NbNi3(0001) surface (R-3m, no. 166), film 6.4 angstroms in thickness by r²SCAN => computed band gap 0.00 eV
AgInSTe(010) surface (Cc, no. 9), film 13.0 angstroms in thickness by PBEsol => ionization energy 5.46 eV
Ni4CuIn (F-43m, no. 216), V_Ni^{0}, 24-atom simulation cell by r²SCAN => density of states within about 0.4 eV of the Fermi level 0.810 states/eV per atom, spin polarisation near the Fermi level -30.91 %, largest spin moment on one atom 0.504 μB
EuTl3(111) surface (Pm-3m, no. 221), film 8.2 angstroms in thickness by r²SCAN => work function 3.34 eV
EuHgPb(10-10) surface (P63mc, no. 186), film 12.9 angstroms in thickness by HSE06 => work function 4.16 eV
Rh4Pt5 (I4/mmm, no. 139) by PBEsol => formation energy -0.02 eV per atom
Ga2AlP2As (P3m1, no. 156), V_Al^{0} (next to 1 As and 3 P), 36-atom simulation cell by PBEsol (remark: doubtful) => net spin moment of the cell 0.230 μB, largest spin moment on one atom 0.020 μB
Fe8Ga (I4/mmm, no. 139) by r²SCAN => lattice constant a 8.533 Å, lattice constant c 2.955 Å, density 7.971 g/cm³, mean distance to the nearest neighbour 2.474 Å, shortest distance between two atoms 2.442 Å
NbNiGe(100) surface (Pnma, no. 62), film 9.4 angstroms in thickness by optB86b-vdW => density of states within about 0.2 eV of the Fermi level 0.929 states/eV per atom
Fr2CuF6 (Fm-3m, no. 225), O_i^{0}, 36-atom simulation cell by r2SCAN+rVV10 (remark: doubtful: the cells may differ in a second way, such as a distortion that only some of them made, so their differences needn't come from the stated change) => density of states within about 0.4 eV of the Fermi level 0.241 states/eV per atom
PoHgSe2 (C2/m, no. 12), two-dimensional structure, 3-layer by rVV10 => electron affinity 4.69 eV
VRh3(111) surface (Pm-3m, no. 221), film 6.5 angstroms in thickness by r²SCAN => work function 5.12 eV